[r2SCAN] AlNZr2 MAX phase, neutral V_N, 32-atom cell, from the pure elements (remark: doubtful: it includes the strain energy of another functional's geometry): formation energy E_f = 4.84 eV
[LDA] IrCoCu2Al4 (Cmm2), neutral Co vacancy, 32-atom cell, from the pure elements (remark: doubtful: it includes the strain energy of another functional's geometry): formation energy E_f = 2.26 eV
[SevenNet-0 (machine-learned potential)] ScRu (R-3m), neutral Ru-on-Sc antisite, under +2% of biaxial strain in the (111) plane, 32-atom cell, Sc-rich: formation energy E_f = 3.47 eV
[PBE] Cl12FeRb4Sb (P4/mmm), neutral Sb_i, 36-atom cell, from the pure elements: formation energy E_f = -1.73 eV
[r2SCAN+SOC] CNNb2 (R-3m), neutral V_N, 28-atom cell, from the pure elements (remark: doubtful: it includes the strain energy of another functional's geometry): formation energy E_f = 1.49 eV
[PBE+D3(BJ)] AlGaInN3 (P3m1), neutral V_N (next to 3 Ga and 1 In), 24-atom cell, from the pure elements (remark: doubtful: it includes the strain energy of another functional's geometry): formation energy E_f = 2.63 eV
[PBEsol] HfN3Zr2 (P21/m), neutral V_N (next to 2 Hf and 4 Zr), 24-atom cell, from the pure elements: formation energy E_f = 3.57 eV
[PBE] HfPtSi (Pnma), neutral V_Pt, 24-atom cell, from the pure elements (remark: doubtful: it includes the strain energy of another functional's geometry): formation energy E_f = 2.68 eV